DFT results

rhodium metal (space group Fm-3m, #225), cleavage along a (111) plane doped with Co at Rh sites, 4.0 Co atoms/nm² (1 per 4 primitive surface cells), charge-neutral supercell, cleaved between atomic layers 2.19 Å apart | r2SCAN (remark: r2SCAN probably overstates the clean faces' magnetism) | largest magnetic moment on any atom after rigid separation by 0.25 Å: 2.37 Bohr magnetons | largest magnetic moment on any atom after rigid separation by 0.45 Å: 2.36 Bohr magnetons | largest magnetic moment on any atom after rigid separation by 0.65 Å: 2.36 Bohr magnetons | largest magnetic moment on any atom after rigid separation by 0.9 Å: 2.37 Bohr magnetons | largest magnetic moment on any atom after rigid separation by 1.4 Å: 2.32 Bohr magnetons | largest magnetic moment on any atom after rigid separation by 2.2 Å: 2.31 Bohr magnetons
NbP (space group I41md), free-standing 1.09 nm thick (112) film, 10 atomic layers, unlike faces with the top one Nb-terminated, with 3.4 Cl atoms/nm² adsorbed in an ordered layer on the top face | r2SCAN (remark: magnetic here, unlike the bulk, perhaps spuriously; functionals differ widely on its moments) | largest local magnetic moment on any atom: 0.44 Bohr magnetons | minimum atomic magnetic moment m_min (negative when opposite to the largest moment): -0.02 Bohr magnetons | net magnetic moment per 21-atom cell (sum of atomic moments): 0.72 Bohr magnetons
ruthenium metal (space group P63/mmc, #194), free-standing (11-20) slab, 0.68 nm thick,, 5-atomic-layer slab, ordered N adsorption on the top side at a coverage of 5 × 10¹⁴ atoms/cm² | RPBE on rescaled r2SCAN geometries (remark: functionals differ widely on its moments) | largest local magnetic moment on any atom: 0.43 Bohr magnetons | minimum atomic magnetic moment m_min (negative when opposite to the largest moment): -0.04 Bohr magnetons | net magnetic moment per 11-atom cell (sum of atomic moments): 0.80 Bohr magnetons
ScAl (space group Pm-3m, #221), isolated [111] nanowire with a diameter of 0.77 nm, made, wire stoichiometry Al7Sc7, 14 atoms in the 1D unit cell | RPBE on rescaled r2SCAN geometries (remark: partly reconstructed from the ideal cut) | largest local magnetic moment on any atom: 0.40 Bohr magnetons | minimum atomic magnetic moment m_min (negative when opposite to the largest moment): -0.35 Bohr magnetons | net magnetic moment per 14-atom cell (sum of atomic moments): 0.16 Bohr magnetons
cobalt disilicide (space group Fm-3m, #225), cleavage along a (111) plane doped with Cr at Co sites, CaF2-type structure, Cr areal density 2.05 nm⁻² or 1 per 4 in-plane primitive cells, neutral supercell, cut between layers spaced 1.53 Å, Si outermost on both faces | r2SCAN | max. atomic magnetic moment (rigid cleavage, fully separated): 2.14 Bohr magnetons
tantalum disilicide (space group P6222, #180), isolated [2-1-10] nanowire with a diameter of 1.07 nm, made, wire stoichiometry Ta10Si20, 30 atoms in the 1D unit cell | RPBE on rescaled r2SCAN geometries (remark: partly reconstructed from the ideal cut; functionals differ widely on its moments) | largest local magnetic moment on any atom: 0.16 Bohr magnetons | minimum atomic magnetic moment m_min (negative when opposite to the largest moment): 0.00 Bohr magnetons | net magnetic moment per 30-atom cell (sum of atomic moments): 0.41 Bohr magnetons
NbAs (space group I41md), free-standing 0.68 nm thick (112) film, 6 atomic layers, unlike faces with the top one Nb-terminated, with 3.2 F atoms/nm² adsorbed in an ordered layer on the top face | PBEsol on rescaled r2SCAN geometries (remark: functionals differ widely on its moments) | largest local magnetic moment on any atom: 0.28 Bohr magnetons | minimum atomic magnetic moment m_min (negative when opposite to the largest moment): -0.01 Bohr magnetons | net magnetic moment per 13-atom cell (sum of atomic moments): 0.60 Bohr magnetons
aluminum nitride (space group F-43m, #216), (100) cleavage, split across an interplanar gap of 1.09 Å, exposing nitrogen on one face and aluminum on the opposite face | r2SCAN (remark: may depend on the slab's thickness) | max. atomic magnetic moment (rigid cleavage, fully separated): 0.97 Bohr magnetons